Computed values

According to rev-vdW-DF2, SnGeSb4S3Te5 [Pm] has a formation energy referenced to the Pm phases of Ge2Sb4S3Te5 and Sn2Sb4S3Te5 of 8.019 meV per atom.